Calculated properties

## W₇Fe₁₂Ga₆ (R3̄m)
r2SCAN meta-GGA results
D_calc: 11.51 g/cm^3
decomposition energy (negative if stable): 148 meV/atom
E_coh per atom: 5.09 eV atom⁻¹
DOS at the Fermi level: 0.47 per eV per atom

## Gd3Al5O12 (Ia-3d)
r2SCAN meta-GGA results
D_calc: 5.98 g/cm^3
decomposition energy (negative if stable): -8 meV/atom
E_coh per atom: 6.72 eV atom⁻¹
expt.: density = 5.95 g/cm³ (garnet)

## Heusler ScCu₂Ga (Fm3̄m)
r2SCAN meta-GGA results
D_calc: 6.97 g/cm^3
decomposition energy (negative if stable): 21 meV/atom
E_coh per atom: 4.06 eV atom⁻¹
DOS at the Fermi level: 0.32 per eV per atom

## CsMgBi (P4/nmm)
r2SCAN meta-GGA results
D_calc: 5.24 g/cm^3
decomposition energy (negative if stable): -125 meV/atom
E_coh per atom: 2.19 eV atom⁻¹